Computed values

Cs2PtS2 [Immm] by PBEsol -> static dielectric constant ε0 9.9
FLaO3Se [P-1], -1.5% [001] uniaxial strain by PBEsol -> static dielectric constant ε0 9.2
Al3As5Ga2 [R3m], at p = 4 GPa by r²SCAN -> static dielectric constant ε0 10.9
2H-CSi, +4.5% [11-20]/[1-100] shear strain by r²SCAN -> static dielectric constant ε0 10.0 [measured: unstrained CSi (phase not stated): static permittivity = 9.72 (single crystal, infrared Lorentz oscillator parameter)]
CaMg2As2O8 [P-3] by PBEsol -> static dielectric constant ε0 9.9
BiKO6Sc2 [R3], at p = 8 GPa by PBEsol -> static dielectric constant ε0 13.7
Na2Se [Fdd2] by PBEsol -> static dielectric constant ε0 9.4
Mg3Se4Zn [P-43m] by r²SCAN -> static dielectric constant ε0 7.4
O4Pb3 [Pbam], +1.5% [010] uniaxial strain by PBEsol -> static dielectric constant ε0 27.5 [measured: unstrained O4Pb3 (P42/mbc): static permittivity = 17.8]
O4SiTi [Pnc2] by r²SCAN -> static dielectric constant ε0 25.9 [measured: Ti0.5Si0.5O2 (alloy): static permittivity = 23 (sol-gel film calcined at 600 C, 0.5 kHz to 13 MHz, approximate)]
wurtz-kesterite Cu2S4SiZn, +2.4% biaxial strain parallel to (100) by PBEsol -> static dielectric constant ε0 9.9
monoclinic Ga2O3, (001)-plane biaxial strain: +2%, cell clamped out of plane by PBEsol -> static dielectric constant ε0 12.4 [measured: unstrained Ga2O3 (C2/m): static permittivity = 10 (approximate)]
CaO6Sb2Ti [R3] by PBEsol -> static dielectric constant ε0 17.7
CdMgSe2Te2Zn2 [Pm] by PBEsol (remark: doubtful) -> static dielectric constant ε0 10.7
BeCdMgSe4Zn [I-4] by PBEsol -> static dielectric constant ε0 9.3
K4Pd2Te3Se [Cm] by PBEsol (remark: doubtful) -> static dielectric constant ε0 12.2
Mg3N4SnSr [Cm] by PBEsol (remark: doubtful) -> static dielectric constant ε0 20.8
As6BaCa8 [R-3] by r²SCAN -> static dielectric constant ε0 14.9
F6K2Zr [P-31m] by r2SCAN+D3(BJ)-ATM -> static dielectric constant ε0 5.6
Ag2CdS4Si [Pmn2_1] by PBEsol (remark: doubtful) -> static dielectric constant ε0 9.6
KYSe2 [P-3m1] by r²SCAN -> static dielectric constant ε0 11.4
Al5As3PSb [Imm2] by PBEsol (remark: doubtful) -> static dielectric constant ε0 11.9
HgMg2S5Zn2 [I-4m2], at p = 1.5 GPa by PBEsol -> static dielectric constant ε0 9.8
MgSe [P4_2/mnm], +0.8% biaxial strain parallel to (100) by PBEsol -> static dielectric constant ε0 7.0